Crystal	Symmetry	Case	Functional	Result
Fr<sub>2</sub>Li<sub>3</sub>Br<sub>5</sub>	C2/m	-	DFT (r2SCAN)	harmonic average of the effective mass of holes over crystal directions 1.330 m0; maximum zone-centre vibrational frequency of the computational cell 342.3 cm⁻¹
CuPd	P3m1	in the unit cell of RhPd	DFT (r2SCAN)	average nearest-neighbor distance ⟨d<sub>NN</sub>⟩ 2.640 Å; ⟨d⟩ from the Cu site to its 12 NNs 2.682 Å